DFT results

In4AgMg2Ca in R-3m, #166 / DFT-r2SCAN / reflectance (λ = 450 nm) 73 % / reflectance (λ = 550 nm) 73 % / reflectance (λ = 633 nm) 78 % / reflectance (λ = 650 nm) 78 %